We ran transition-state theory on r²SCAN+rVV10 on a lone copper adatom at a B step on Cu(111) whose edge has indium in every second site (remark: this method missed its lab check on barriers; the adatom is metastable, as it's lower once it enters or rearranges the surface; the added element's arrangement is assumed; the prefactor is assumed, and may be tenfold off; only a scale, as the barrier is under 3 kT) and found that its Γex per path for step descent at 25 °C is 1.6e+11 s⁻¹, its Γex per path for step descent at 100 °C is 2.7e+11 s⁻¹, its Γex per path for step descent at 250 °C is 4.7e+11 s⁻¹ and its Γex per path for step descent at 400 °C is 6.5e+11 s⁻¹.